Simulation summary

Calculations on a V-for-W substitution in 2% biaxially tensile-strained freestanding monolayer 2H-WSe2 with HSE06 (remark: a hybrid suits the metal reservoir poorly; not checked against measurements) yield a formation energy when neutral (from bcc V and bcc W) of -0.29 eV.

Calculations on an adatom of B on free-standing monolayer 2H-MoS2 with rev-vdW-DF2 (remark: the same atoms are lower as another defect; not checked against measurements) yield a formation energy when neutral (from α-B) of 3.46 eV.

Calculations on a V-for-W substitution in 2% biaxially tensile-strained freestanding monolayer 2H-WS2 with r²SCAN+rVV10 (remark: a lower bound, as the guest's own compounds aren't counted; not checked against measurements) yield a formation energy when neutral (W-rich, with V from bcc V) of -0.19 eV and a formation energy when neutral (S-rich, with V from bcc V) of -2.70 eV.